Computed values

tetragonal Au5InSb in P4/mmm, no. 123 by PET-OMat-S (machine-learned potential) => bulk modulus 88 GPa
Hf3Pd in P4/mmm by r2SCAN meta-GGA => density of states within about 0.4 eV of the Fermi level 0.933 states/eV per atom, highest zone-centre vibration of the computed cell 155.3 cm⁻¹
tetragonal NbVPd2 in P4/mmm, no. 123 by optB88-vdW (remark: doubtful) => mean Fermi velocity 3.819 10⁵ m/s
monoclinic ZrSe3 (zirconium triselenide) in P2_1/m, no. 11, +1% strain applied along the [010] axis by HSE06+D3(BJ) => calculated smallest direct gap 1.168 eV, energy relative to the unstrained cell 0.910 meV/atom, uniaxial stress, positive in tension 1.297 GPa
tetragonal Mg4ZnAl in I422, no. 97 by r2SCAN meta-GGA => resistivity from phonons at 300 K (in the basal plane) 8.638 μΩ cm, resistivity from phonons at 300 K (along c) 7.355 μΩ cm, electron-phonon coupling constant λ 0.346, electrons' mean free path at 300 K 14.96 nm
monoclinic MoAu2 in C2/c, no. 15 by r²SCAN+rVV10 => density of states within about 0.2 eV of the Fermi level 0.783 states/eV per atom
infinite-layer LaNiO2, -2.4% isotropic strain within the (001) plane by DFT-LDA (remark: without LO-TO splitting) => top optical phonon 652 cm-1
orthorhombic YLu3Zr2P6 in Amm2, no. 38, +1.5% (010) biaxial strain, out-of-plane dimension fixed by r2SCAN meta-GGA => density of states within about 0.4 eV of the Fermi level 0.262 states/eV per atom, energy relative to the unstrained cell 8.036 meV/atom, mean in-plane stress, positive in tension 4.045 GPa
MgZn3S2Se2 in Fmm2 by B3PW91 => calculated smallest direct gap 3.271 eV
Pb3ZnSe2Te2 in R3m by HSE06 hybrid DFT => calculated smallest direct gap 1.358 eV
rhombohedral Na4BaSb2 in R-3m, no. 166 by PET-MAD-S 1.6 (machine-learned potential) (remark: without LO-TO splitting) => top optical phonon 202 cm-1
tetragonal PdNi4AlP in P4/mmm, no. 123 by DFT (PBEsol) => volume 11.8 Å³/atom
trigonal KLiCdTe2 in P3m1, no. 156 by DFT (PBEsol) => bulk modulus 24 GPa
rhombohedral Sc2MgS4 in R3m, no. 160 by DFT (PBEsol) (remark: without LO-TO splitting) => top optical phonon 419 cm-1
monoclinic Zn7S4TeSe2 in Cm, no. 8 by SevenNet-l3i5 (machine-learned potential) (remark: without LO-TO splitting) => top optical phonon 297 cm-1
hexagonal CsAgTe in P6_3/mmc, no. 194 by DFT (PBEsol) => calculated band gap 0.53 eV